gaseous Mo(CO)5, name: pentacarbonylmolybdenum by binary-encounter-Bethe (BEB) theory on G0W0 levels//ωB97X-D3(BJ) (remark: not checked against measurements) -> total electron-impact ionization cross section at 10 eV 0.856 Å², total electron-impact ionization cross section at 12 eV 1.81 Å², total electron-impact ionization cross section at 15 eV 3.10 Å², total electron-impact ionization cross section at 20 eV 6.91 Å², total electron-impact ionization cross section at 30 eV 13.3 Å², total electron-impact ionization cross section at 50 eV 19.0 Å²
water attack that cleaves the Ge–N bond of the oxidized germanium nitride surface model GeF₃-NH₂ in an aqueous medium, 3 further explicit waters, in pure water, associative path by ωB97M-V/C-PCM//B3LYP-D4 (remark: this method missed its lab check) -> Gibbs energy barrier at 25 °C (largest rise from the reactants or any minimum reached first) 84.7 kJ/mol, log10 of the Eyring rate per bond in s⁻¹ (25 °C, in pure water) -2.0
a-InGaZnO (In:Ga:Zn = 1:3:6), Ga atom (bonded to 5 O; 3.61 Å from the defect) at an O vacancy holding two H (charge 0; as two H on metals; the missing O was bonded to 2 Ga and 1 Zn; nearest metals Ga at 1.8 Å, Ga at 1.9 Å, Zn at 2.5 Å, Ga at 2.6 Å and Zn at 3.2 Å) by HSE06 on r2SCAN geometries (remark: such values missed their lab check; a learned potential made the glass) -> quadrupole coupling C_Q of ⁷¹Ga -16.6 MHz
gas-phase protolysis SiH(N(CH3)2)3 + HI → SiHI(N(CH3)2)2 + HN(CH3)2 by ωB97X-D3(BJ) -> Si-N distance (reacting bond in the first reactant) 1.72 Å, Si-N Mayer bond order (reacting bond in the first reactant) 1.14, Hirshfeld charge on the Si in the first reactant 0.41 e, H-I distance (reacting bond in the second reactant) 1.61 Å, H-I Mayer bond order (reacting bond in the second reactant) 0.99
tetragonal rutile SnO₂, fluorine–zinc complex (F_O–Zn_Sn), charge 0, spin 1/2, about Cs symmetry, nucleus: Sn with 6 O at 2.03 to 2.09 Å, 4.8 Å from the atom with the most spin, mean of 2 alike by DFT-HSE06 (remark: the isotropic part lacks core polarization) -> isotropic ¹¹⁹Sn hyperfine coupling a 13.1 MHz, axial ¹¹⁹Sn hyperfine coupling b (A∥ = a + 2b) -1.01 MHz
single adatom of Cu on Al(111) with one quarter of its top-layer sites taken by Ir by r2SCAN+rVV10 (remark: this method missed its lab check on metal adatoms; a lower site may have been missed; the adatom is metastable, as it's lower once it enters or rearranges the surface; the adatom is partly embedded, or the surface buckles under it; probably depends on the cell's size; the added element's arrangement is assumed) -> adsorption energy from the free atom (negative if bound) -4.526 eV
HBr adsorbate on a clean GaSb(110) substrate, coverage 0.63 per nm², intact by rev-vdW-DF2//r2SCAN+rVV10 (remark: the same calculation in r2SCAN+rVV10 missed its lab check; at best metastable, as a reacted form is lower in r2SCAN+rVV10) -> adsorption energy (negative if bound) -0.28 eV
amorphous In-Zn oxide (In:Zn = 2:1), O atom (neighbours Zn at 1.99 Å (which has 4 O), In at 2.10 Å (5 O), In at 2.15 Å (5 O)), defect-free, quenched sample 1, 1 eV broadening, energy scale calibrated to ZnO's measured peak by r2SCAN with half a core hole (remark: not checked against measurements; a learned potential made the glass) -> peak cross-section of the O K-edge absorption (1st of 4 peaks) 0.97 Mb, peak cross-section of the O K-edge absorption (2nd of 4 peaks) 0.85 Mb, peak cross-section of the O K-edge absorption (3rd of 4 peaks) 0.74 Mb, peak cross-section of the O K-edge absorption (4th of 4 peaks) 0.45 Mb
NiSi (Pnma, No. 62), random substitution of silicon by magnesium, 6.2 per 100 lattice sites, or 12% of the Si sites by r2SCAN on PBEsol geometries (remark: a cell changed shape, which a film might not allow) -> density of states at the Fermi level 0.22 states/(eV atom)
aqueous-phase [Ba(C₆H₄O₂)(H₂O)₆], dodecahedral, singlet, ligand bound by 2 phenolic O; ligand, in any protonation state: catecholate by B3LYP-D4/C-PCM with 12 explicit outer waters -> mean bond length from Ba to the ligand's phenolic O 2.723 Å, mean bond length from Ba to water 2.902 Å, number of hydrogen bonds donated to the outer waters 11, number of hydrogen bonds accepted from the outer waters 8
V_O near the a-La₂O₃/a-SiO₂ interface, 2.4 Å into the amorphous La2O3 from interface 1 by DFT-HSE06 (remark: one site in one model; the glass itself may hold the carrier; this method missed its lab check) -> transition level above valence band of amorphous La2O3 (+1/0) 3.87 eV, transition level above valence band of amorphous La2O3 (0/-1) 4.32 eV
ordered Hf₀.₅Zr₀.₅O₂ (Pc, No. 7), lanthanum–tantalum complex (La_Hf–Ta_Hf), polar orthorhombic phase, Hf and Zr in alternate (001) planes, charge +1, spin 1/2, about C1 symmetry, nucleus: Zr with 7 O at 2.01 to 2.33 Å, 2.1 Å from the atom with the most spin by DD-PBE0 on HSE06 geometries (remark: a lower, rearranged state exists; the isotropic part lacks core polarization) -> axial ⁹¹Zr hyperfine coupling b (A∥ = a + 2b) 0.86 MHz
non-centrosymmetric orthorhombic Pca21 HfO₂ with S on 6.25% of the anion positions, stress-free, Hf32O60S4 cell, lowest unconstrained path found for polarization reversal in 32 formula units by HSE06 on r2SCAN+rVV10 geometries -> computed band gap (at the transition state) 4.1 eV
a Ga vacancy near the interface of SiO2 on the polar faces of Al0.25Ga0.75N, 5.8 Å into the Al0.25Ga0.75N from interface 1, the metal face, (0001), of Al0.25Ga0.75N against SiO2, at a site bonded to 4 N by TASK (remark: one site in one model; a metastable level in HSE06; the defect moves or rebonds away from this site; an unsure charge correction; a broken-symmetry spin state; the same calculation in HSE06 missed its lab check) -> transition level above valence band of Al0.25Ga0.75N (+3/0) 0.52 eV
O vacancy near the interface of orthorhombic HfO₂(100) on amorphous Al₂O₃, 2.1 Å into the orthorhombic HfO2 from interface 2, at a site bonded to 3 Hf by DFT-r2SCAN (remark: one site in one model; the same calculation in HSE06 missed its lab check) -> effective correlation energy U (charge +1) 0.40 eV, effective correlation energy U (charge 0) 1.31 eV, effective correlation energy U (charge -1) -0.18 eV
polar Pca2_1 Hf₀.₅Zr₀.₅O₂(001) slab between the (110) faces of two tungsten electrodes shorted together, 8 cation planes thick, ordered alloy, bcc W strained to fit the film, abrupt single-domain model, polarization counted from cubic fluorite, with 1 O added for each outermost cation at its top interface, polarized away from the top interface by PBEsol on r2SCAN+rVV10 geometries (remark: not checked against measurements) -> out-of-plane electric field in the film (negative if it opposes the polarization) 0.2 MV/cm